| Formula | System | Theory | Remark | Thermodynamic threshold energy at 0 K [eV] |
|---|---|---|---|---|
| the gas-phase ion-pair formation e⁻ + NiMe2(cod) → NiMe(cod)⁺ + CH3⁻ + e⁻ | cod: 1,5-cyclooctadiene | r2SCAN-D4//ωB97X-D3(BJ) | not checked against measurements; a ground state's spin is unsure | 8.29 |
| the gas-phase dissociative electron attachment e⁻ + GaCl2(hfac) → GaCl2⁻ + hfac | hfac: hexafluoroacetylacetonato | r2SCAN-D4//ωB97X-D3(BJ) | not checked against measurements | 1.38 |
| gas-phase dissociative electron attachment e⁻ + Cr(CO)5(NCMe) → Cr(CO)5⁻ + MeCN | NCMe: acetonitrile | PBE0-D3(BJ)//ωB97X-D3(BJ) | not checked against measurements | -0.88 |
| gas-phase dissociative electron attachment e⁻ + AlMe3(PH3) → AlMe2(PH3)⁻ (as loosely held pieces) + CH3 | - | B2GP-PLYP-D3(BJ)//ωB97X-D3(BJ) | not checked against measurements | 2.98 |
| gas-phase dissociative ionization e⁻ + Hf(NMe2)3(OAc) → Hf(NMe2)2(OAc) + NMe2⁺ (rearranged) + 2 e⁻ | - | r2SCAN-D4//ωB97X-D3(BJ) | not checked against measurements | 9.92 |
| the gas-phase dissociative ionization e⁻ + FeCpEt(CO)2 → FeCp(CO)2 + C2H5⁺ + 2 e⁻ | - | ωB97M-V//ωB97X-D3(BJ) | not checked against measurements | 9.67 |
| gas-phase dissociative ionization e⁻ + W(CO)4(NCMe) → W(CO)3(NCMe)⁺ + CO + 2 e⁻ | NCMe: acetonitrile | B2GP-PLYP-D3(BJ)//ωB97X-D3(BJ) | not checked against measurements | 8.97 |
| the gas-phase dissociative electron attachment e⁻ + Co(CO)2(NO)(thf) → Co(CO)2(thf)⁻ (as loosely held pieces) + NO | thf: tetrahydrofuran | r2SCAN-D4//ωB97X-D3(BJ) | not checked against measurements; a ground state's spin is unsure | 2.02 |
| gas-phase dissociative electron attachment e⁻ + NbCl4(OiPr) → NbCl3(OiPr) + Cl⁻ | - | r2SCAN-D4//ωB97X-D3(BJ) | not checked against measurements | -0.11 |
| gas-phase dissociative electron capture by Sn(allyl)Cl<sub>3</sub> to the SnCl<sub>3</sub>⁻ anion + allyl radical | - | CCSD(T)//ωB97X-D3(BJ) | not checked against measurements | -1.79 |
| gas-phase dissociative ionization e⁻ + B(OEt)3 → B(OEt)2⁺ + OEt + 2 e⁻ | - | CCSD(T)//ωB97X-D3(BJ) | not checked against measurements; a structure keeps a stray imaginary mode | 11.58 |
| gas-phase dissociative ionization e⁻ + Ru(vtms)(CO)3 → Ru(vtms)(CO)2 + CO⁺ + 2 e⁻ | vtms: vinyltrimethylsilane | r2SCAN-D4//ωB97X-D3(BJ) | not checked against measurements | 15.41 |